Q: What does r²SCAN give for a neutral Se-on-Pd antisite (site 2 of 2) in PtPd₃Se₈ in C2/m, monoclinic (36-atom cell)?
A: The mean density of states in a window of roughly ±0.4 eV centred on EF is 0.329 states/eV per atom.

Q: What does PET-OMat-S (machine-learned potential) give for Mn3Co2Pt3Ni4 in P4mm?
A: The formation energy from the elements is -0.14 eV atom⁻¹.